Calculated properties

the reaction TiO* → Ti* + O* on N/Ti-terminated TiN(100) was studied in RPBE//rev-vdW-DF2 (remark: this method puts whole depositions too far uphill), where its reaction energy with each species adsorbed separately equals 2.02 eV.
the H-transfer step from adsorbed CH<sub>3</sub>CH<sub>2</sub>CH to the Rh(100) surface, CH<sub>3</sub>CH<sub>2</sub>CH* → CH<sub>3</sub>CH<sub>2</sub>C* + H* was studied in r2SCAN+rVV10//rev-vdW-DF2 (remark: not checked against measurements), where its reaction energy with each species adsorbed separately equals -0.84 eV.
Within RPBE//rev-vdW-DF2, the elementary step Co(CO)<sub>3</sub>(NO)* → Co(CO)<sub>2</sub>(NO)* + CO* on CoSi<sub>2</sub>(110) with mixed Co/Si termination (remark: this method puts whole depositions too far uphill; a bond is so stretched that an adsorbate may be little more than its pieces; a ligand is bound by another atom than usual) is found to have a reaction energy with each species adsorbed separately of -0.70 eV.
Within optB88-vdW//rev-vdW-DF2, the reaction HCN* → CH* + N* on Si-terminated tetragonal WSi2(112) precovered with 14.5 Si per nm² (1.24 nm² cell) (remark: not checked against measurements; an adsorbed state may be short-lived; the search may have missed a lower arrangement of the layer) is found to have a reaction energy with each species adsorbed separately of -1.90 eV.